{"compound": "ordered Sn0.5Ge0.5", "space_group": "P6_3/mmc", "system": "(10-11)-oriented surface, H-passivated thin film, t = 10.9 Å", "method": "optB88-vdW", "ionization energy [eV]": 4.31}
{"compound": "LaAgGa2Al", "space_group": "I-4m2", "method": "r2SCAN", "volume [Å³/atom]": 20.4}